DFT results

| Formula | Space group | System | Method | Result |
|---|---|---|---|---|
| ordered Sc0.5Ga0.5N (10-10) surface | R-3m | 5.4 Å thick layer | HSE06 | electron affinity 2.1 eV |
| MoS2TaTe2 | P-6m2 | neutral S-site vacancy (V_S), 24-atom host supercell, chemical potentials taken from the elemental phases | PBE+D3(BJ) | defect formation energy 3.4 eV |